Computed values

PET-OMAD-S+D3(BJ) (machine-learned potential) predicts that Mo2S3Se [P3m1] (+1.2% shear strain between [11-20] and [0001]) has an energy relative to the unstrained cell of 0.187 meV/atom and a shear stress of 0.299 GPa.

PET-MAD-S 1.6 (machine-learned potential) predicts that Pb4SSeTe2 [Pmm2] (-1.6% biaxial strain in the (001) plane) has an energy relative to the unstrained cell of 3.986 meV/atom and a mean in-plane stress, positive in tension of -1.272 GPa.

PET-MAD-S 1.6 (machine-learned potential) predicts that InAl3N3As [P3m1] (+3% biaxial strain in the (0001) plane, other dimensions held) has an energy relative to the unstrained cell of 22.47 meV/atom and a mean in-plane stress, positive in tension of 7.933 GPa.

WC gives rhombohedral BaTiO3 (+1.5% biaxial strain in the (0001) plane) an energy relative to the unstrained cell of 5.683 meV/atom and a mean in-plane stress, positive in tension of 4.577 GPa.